Calculated properties

CuPt-ordered In0.5Ga0.5Sb, (11-20) surface plane, film 11.4 angstroms in thickness / DFT (PBE) / surface energy σ 0.4 J/m^2
hydrophilite (CaCl2), (001) surface plane, film 8.2 angstroms in thickness / rSCAN (remark: doubtful: it includes the strain energy of another functional's geometry) / surface energy σ 0.4 J/m^2
FeB4 (Pnnm), (010) surface, 10.5 Å film / DFT-LDA (remark: doubtful: it includes the strain energy of another functional's geometry) / surface energy σ 4.1 J/m^2
WRu (R-3m, #166), (11-20) surface plane, film 6.9 angstroms in thickness / PET-OMat-S (machine-learned potential) / surface energy σ 2.7 J/m^2
SnP (I4mm), (110) surface, 10.8 Å film / PBEsol+D3 (remark: doubtful: it includes the strain energy of another functional's geometry) / surface energy σ 0.8 J/m^2
RhCo (R-3m, #166), (10-10) surface plane, film 3.8 angstroms in thickness / DFT (PBE) / surface energy σ 2.2 J/m^2
ordered Zr0.5Ti0.5Si (Pmn21, #31), (100) surface plane, film 7.4 angstroms in thickness / DFT (PBEsol) / surface energy σ 2.1 J/m^2
SrPd2BiP (I4mm, #107), (110) surface plane, film 6.6 angstroms in thickness / r2SCAN meta-GGA / surface energy σ 0.7 J/m^2
TaSiC2 (P63mc, #186), (10-10) surface plane, film 13.9 angstroms in thickness / DFT (PBE) (remark: doubtful: it includes the strain energy of another functional's geometry) / surface energy σ 1.5 J/m^2
CrB-type CaSi, (001) surface plane, film 3.9 angstroms in thickness / DFT-LDA (remark: doubtful: it includes the strain energy of another functional's geometry) / surface energy σ 1.0 J/m^2
Zr2PdZn (P4/mmm), (110) surface, 9.5 Å film / DFT (PBEsol) / surface energy σ 1.8 J/m^2
TaSi2 (I4/mmm), (001) surface, 12.3 Å film / DFT (PBE) (remark: doubtful: it includes the strain energy of another functional's geometry) / surface energy σ 2.0 J/m^2
Cu3Au-type MnNi3, (111) surface plane, film 6.1 angstroms in thickness / PET-OMat-S (machine-learned potential) / surface energy σ 2.1 J/m^2
zinc-blende GaBi (F-43m), (110) surface, 11.2 Å film / DFT (PBEsol) / surface energy σ 0.4 J/m^2
GeSiCSn (P3m1, #156), (11-20) surface plane, film 7.4 angstroms in thickness / DFT (PBEsol) / surface energy σ 0.9 J/m^2
ordered ZnS0.75Te0.25 (P3m1, #156), (11-20) surface plane, film 5.9 angstroms in thickness / RPBE (remark: doubtful: it includes the strain energy of another functional's geometry) / surface energy σ 0.2 J/m^2
CoNiAl5 (Cm, #8), (010) surface plane, film 5.6 angstroms in thickness / r2SCAN meta-GGA (remark: doubtful: it includes the strain energy of another functional's geometry) / surface energy σ 1.4 J/m^2
YAgIn (I4mm, #107), (110) surface plane, film 4.9 angstroms in thickness / DFT (PBE) / surface energy σ 0.7 J/m^2
C54 TiSi2 (Fddd), (001) surface, 4.3 Å film / PET-MAD-S 1.6 (machine-learned potential) / surface energy σ 1.9 J/m^2
Rh, (311) surface plane, film 17.1 angstroms in thickness / PW91 (remark: doubtful: it includes the strain energy of another functional's geometry) / surface energy σ 2.4 J/m^2
ZrGa3 (I4/mmm, #139), (100) surface plane, film 5.8 angstroms in thickness / SevenNet-0 (machine-learned potential) / surface energy σ 1.2 J/m^2
In2GaSbAs2 (P3m1, #156), (11-20) surface plane, film 8.8 angstroms in thickness / revPBE+D3(BJ) (remark: doubtful: it includes the strain energy of another functional's geometry) / surface energy σ 0.7 J/m^2
CoSn2 (I4/mcm, #140), (101) surface plane, film 4.1 angstroms in thickness / PET-OMat-S (machine-learned potential) / surface energy σ 0.7 J/m^2
TiCoSi (P-62m, #189), (10-10) surface plane, film 10.3 angstroms in thickness / MACE-MPA-0 (machine-learned potential) / surface energy σ 2.7 J/m^2
LuIn3 (Pm-3m, #221), (111) surface plane, film 10.4 angstroms in thickness / SCAN (remark: doubtful: it includes the strain energy of another functional's geometry) / surface energy σ 0.7 J/m^2
Ni3Al4 (C2/m, #12), (001) surface plane, film 4.6 angstroms in thickness / DFT (PBE) / surface energy σ 1.3 J/m^2
rock-salt PbSe, (110) surface plane, film 6.6 angstroms in thickness / revTPSS (remark: doubtful: it includes the strain energy of another functional's geometry) / surface energy σ 0.6 J/m^2
MgZnO2 (Pmn21), (100) surface, 4.9 Å film / DFT (PBEsol) / surface energy σ 1.3 J/m^2
Sr3Fe2O5 (Immm, #71), (010) surface plane, film 7.6 angstroms in thickness / DFT (PBEsol) / surface energy σ 1.0 J/m^2
Ga2Al3PAs4 (I-4m2, #119), (100) surface plane, film 4.0 angstroms in thickness / DFT (PBEsol) / surface energy σ 0.6 J/m^2
WSiC2 (P3m1, #156), (11-20) surface plane, film 7.8 angstroms in thickness / DFT (PBE) / surface energy σ 2.0 J/m^2
Si2CGe (P3m1, #156), (11-20) surface plane, film 3.5 angstroms in thickness / PET-OMAD-S (machine-learned potential) / surface energy σ 0.6 J/m^2